First-principles data

formula, system, functional, remark, result
"RuSi(110) (CsCl prototype, Ru/Si termination) with As on one Si site 2.1 Å deep", -, RPBE on rescaled rev-vdW-DF2 geometries, the same calculation in rev-vdW-DF2 missed its lab check on pure metals, "formation energy of substitutional As at the Si site relative to AsH3(g) − 3/2 H2(g) and Si(s) 1.14 eV; solute segregation energy (zero at the corresponding site 4.2 Å deep, negative where this site is more stable) 0.03 eV"
Sn in place of one Si atom in the top plane of the Si-terminated MnP-type RhSi(011) surface, lattice constants ordered b < a < c, RPBE on rescaled rev-vdW-DF2 geometries, the same calculation in rev-vdW-DF2 missed its lab check on pure metals, "formation energy of substitutional Sn on the Si site (relative to bulk solid α-Sn and Si) 0.31 eV; solute segregation energy (zero at the corresponding site 4.2 Å deep, negative where this site is more stable) -1.33 eV"
Sn_Ti point defect 4.2 Å beneath the Al-terminated (110) surface of γ-TiAl, orientation given in four-atom-cell notation, r2SCAN+rVV10 on rescaled rev-vdW-DF2 geometries, the same calculation in rev-vdW-DF2 missed its lab check on pure metals; the slab may have a lower magnetic state, formation energy of substitutional Sn on the Ti site (relative to bulk solid α-Sn and Ti) 0.90 eV
"S_Si in TaSi2(10-12) (Si termination, depth 4.2 Å)", -, rev-vdW-DF2, this method missed its lab check on pure metals, S_Si defect formation energy with chemical potentials from gas-phase H2S minus H2 for S and the elemental solid for Si 0.50 eV
Al in place of one Co atom 0.7 Å below the Si-terminated CoSi2(111) surface, Al relaxes off the site, BEEF-vdW on rescaled rev-vdW-DF2 geometries, the same calculation in rev-vdW-DF2 missed its lab check on pure metals; the thin clean slab is slightly more stable with its upper planes slid, "Al_Co defect formation energy (μ_Al from solid Al, μ_Co from ferromagnetic bulk Co) 1.12 eV; solute segregation energy (zero at the corresponding site 3.8 Å deep, negative where this site is more stable) -1.21 eV"
ferromagnetic Co(0001) with one Co atom at a depth of 1.9 Å replaced by Ni, -, BEEF-vdW on rescaled rev-vdW-DF2 geometries, the same calculation in rev-vdW-DF2 missed its lab check on pure metals, "substitution energy (Ni taken from ferromagnetic solid Ni, Co returned to ferromagnetic solid Co) 0.03 eV; solute segregation energy (zero at the corresponding site 4.0 Å deep, negative where this site is more stable) 0.06 eV"
Ag in place of one Ni atom 2.1 Å below the Al/Ni-terminated NiAl(110) surface, -, rev-vdW-DF2, this method missed its lab check on pure metals, "Ag_Ni defect formation energy (μ_Ag from solid Ag, μ_Ni from ferromagnetic bulk Ni) 1.51 eV; solute segregation energy (zero at the corresponding site 4.2 Å deep, negative where this site is more stable) -0.20 eV"
Mo substituting for Ta in amorphous Ta50N32O18, site-averaged, RPBE on r2SCAN geometries, not checked against measurements; a learned potential made the glass, substitution energy relative to bulk Mo and bulk Ta 0.65 eV
Ni in place of one Rh atom 4.5 Å below the stepped Rh(211) surface, -, RPBE on rescaled rev-vdW-DF2 geometries, the same calculation in rev-vdW-DF2 missed its lab check on pure metals, substitutional formation energy referenced to ferromagnetic solid Ni and to solid Rh 0.19 eV
arsenic replacing one silicon atom 4.6 Å beneath the C54-phase TiSi2(131) surface terminated by silicon and titanium, a < b < c setting, r2SCAN+rVV10 on rescaled rev-vdW-DF2 geometries, the same calculation in rev-vdW-DF2 missed its lab check on pure metals, formation energy of substitutional As at the Si site relative to AsH3(g) − 3/2 H2(g) and Si(s) -0.73 eV
titanium substituting for a single nickel atom 3.8 Å beneath the nickel-terminated (100) surface of delta-Ni2Si, lattice constants ordered b < a < c, BEEF-vdW on rescaled rev-vdW-DF2 geometries, the same calculation in rev-vdW-DF2 missed its lab check on pure metals; the clean slab may be magnetic, "Ti_Ni defect formation energy (μ_Ti from solid Ti, μ_Ni from ferromagnetic bulk Ni) 0.58 eV"
substitutional O at a site 2.5 Å below the Cu(110) surface, O displaced from the lattice site after relaxation, r2SCAN+rVV10 on rescaled rev-vdW-DF2 geometries, the same calculation in rev-vdW-DF2 missed its lab check on pure metals, "O_Cu defect formation energy with chemical potentials from gas-phase H2O minus H2 for O and the elemental solid for Cu 2.57 eV; solute segregation energy (zero at the corresponding site 3.7 Å deep, negative where this site is more stable) -0.03 eV"